Simulation summary

Formula & Case & Functional & Remark & Lasting energy change (of the relaxed slab and whatever left it, at rest, over the untouched slab and the free projectile) [eV] \\
\hline
fluorinated monoclinic HfO2(-111), with 18.3 F per nm² & one impact of a neutral 25 eV Xe atom, incident along the normal, aimed at a point 0.1 Å from the highest Hf atom, on a line that passes 0.54 Å from F 1.8 Å above the top and 0.10 Å from Hf at the top, slab at 0 K & r2SCAN & not checked against measurements; one trajectory, not a mean & 1.32 \\